Computed values

Q: What does WC give for the Pb$_5$Se$_4$Te(110) surface (No. 139) (film thickness 12.4 Å) (remark: doubtful: it includes the strain energy of another functional's geometry)?
A: The surface energy γ is 0.16 J m⁻².

Task: estimate the r2SCAN+D3(BJ)+SOC result for the IrRhSiZn(110) surface (No. 216) (film thickness 8.4 Å).
Answer: surface energy γ 1.85 J m⁻²

Q: What does PBEsol+SOC give for the diuranium trinitride(0001) surface (No. 164) (film thickness 11.3 Å)?
A: The surface energy γ is 1.31 J m⁻².

Q: What does MACE-MPA-0 (machine-learned potential) give for the Ru$_4$Ta$_5$W(110) surface (No. 123) (film thickness 4.5 Å)?
A: The surface energy γ is 2.09 J m⁻².

Task: estimate the PBEsol result for the Cu$_8$Pd(100) surface (No. 139) (film thickness 11.5 Å).
Answer: surface energy γ 1.91 J m⁻²

Q: What does LDA give for the BCaNPd(100) surface (No. 129) (film thickness 13.1 Å) (remark: doubtful: it includes the strain energy of another functional's geometry)?
A: The surface energy γ is 1.51 J m⁻².

Q: What does BEEF-vdW give for the Fe$_2$IrRh$_6$(100) surface (No. 12) (film thickness 12.4 Å) (remark: doubtful: it includes the strain energy of another functional's geometry)?
A: The surface energy γ is 2.18 J m⁻².

Task: estimate the PBEsol+SOC result for the AuCo$_3$Sn$_2$(10$\bar{1}$0) surface (No. 164) (film thickness 7.5 Å) (remark: doubtful: it includes the strain energy of another functional's geometry).
Answer: surface energy γ 1.61 J m⁻²

Q: What does r2SCAN give for the Ir$_5$W$_4$Zn(101) surface (No. 123) (film thickness 11.0 Å)?
A: The surface energy γ is 3.32 J m⁻².

Q: What does HSE06 give for the Cu$_2$PdTi$_2$(110) surface (No. 129) (film thickness 9.0 Å) (remark: doubtful: it includes the strain energy of another functional's geometry)?
A: The surface energy γ is 1.84 J m⁻².

Q: What does r2SCAN+rVV10 give for the germanium(IV) oxide(001) surface (No. 12) (film thickness 10.5 Å)?
A: The surface energy γ is 0.94 J m⁻².

Q: What does HSE06 give for the Co$_4$In$_5$Ni(110) surface (No. 123) (film thickness 6.5 Å) (remark: doubtful: it includes the strain energy of another functional's geometry)?
A: The surface energy γ is 0.46 J m⁻².

Task: estimate the MACE-MPA-0 (machine-learned potential) result for the Cu$_3$In(100) surface (No. 139) (film thickness 3.8 Å).
Answer: surface energy γ 0.96 J m⁻²

Task: estimate the PET-OMat-S (machine-learned potential) result for the Ir$_2$SnU$_2$(100) surface (No. 127) (film thickness 11.4 Å).
Answer: surface energy γ 1.50 J m⁻²

Q: What does PET-OMat-S (machine-learned potential) give for the Au$_4$In(100) surface (No. 87) (film thickness 13.2 Å)?
A: The surface energy γ is 0.70 J m⁻².

Q: What does EAM (force field) give for the Au$_4$Pd$_3$(010) surface (No. 71) (film thickness 3.9 Å)?
A: The surface energy γ is 1.30 J m⁻².